When a substitutional lutetium impurity at the magnesium site in ilmenite-type TiMgO₃ (1/8 substitution) is calculated with PBEsol, the substitutional energy is -0.72 eV. We ran PET-MAD-S 1.6 (machine-learned potential) on a substitutional aluminum impurity at the lead site in NbTiPb₂O₆ in Fm3̄m (1/8 substitution) and found that its substitutional energy is 0.91 eV. When a substitutional tin impurity at the niobium site in Mo₃Nb in P4/mmm (1/8 substitution) is calculated with PBEsol, the substitutional energy is 1.31 eV. When Zn substituting for Au (8-fold site) in Sr3Au9Ag2 in C2/m (1 in 18) is calculated with r2SCAN+rVV10 (remark: doubtful: it includes the strain energy of another functional's geometry), the substitutional energy is -0.08 eV. We ran PBEsol on Ge substituting for Se in CdSe in Fm-3m (1 in 16) (remark: doubtful) and found that its substitutional energy is 2.52 eV. We ran vdW-DF-cx on a substitutional cadmium impurity at the aluminum site in AlCuSTe in I2₁2₁2₁ (1/8 substitution) (remark: doubtful: it includes the strain energy of another functional's geometry) and found that its substitutional energy is 1.12 eV. When a substitutional palladium impurity at the iridium site in Al₃IrHf₂ in P6₃/mmc (1/6 substitution) is calculated with GAM, the substitutional energy is 0.51 eV. When a substitutional arsenic impurity at the selenium site (next to 1 Bi and 2 Sb) in Bi₃Sb₃Se₂Te₇ in Cm (1/6 substitution) is calculated with rVV10, the substitutional energy is 0.84 eV. We ran PBEsol on a substitutional sodium impurity at the barium site in W₂Ba₃O₉ in R3̄c (1/6 substitution) and found that its substitutional energy is 5.19 eV. We ran HSE06 on a substitutional silicon impurity at the germanium site in Zr₅Ge₃ in P6₃/mcm (1/12 substitution) and found that its substitutional energy is -0.02 eV. When a substitutional magnesium impurity at the calcium site in RuCaO₄ in I4₁/amd (1/6 substitution) is calculated with MACE-MPA-0 (machine-learned potential), the substitutional energy is 2.11 eV. When a substitutional silver impurity at the platinum site (9-fold site) in NiPt₂HfSi₄ in Pm (1/8 substitution) is calculated with r2SCAN+SOC (remark: doubtful: it includes the strain energy of another functional's geometry), the substitutional energy is 1.94 eV.